DFT results

PTeSe3 (P21/m), at a pressure of 6 GPa / DFT-r2SCAN / optical reflectance for 589 nm light 40.09 % / optical constant n at 589 nm 2.907 / imaginary part of the refractive index at 589 nm 2.036 / optical constant n at 193 nm 1.101 / imaginary part of the refractive index at 193 nm 2.332
HfTiRhAg3 (P4mm) / SCAN / optical reflectance for 589 nm light 51.24 % / optical constant n at 589 nm 3.477 / imaginary part of the refractive index at 589 nm 2.912 / optical constant n at 193 nm 1.450 / imaginary part of the refractive index at 193 nm 2.237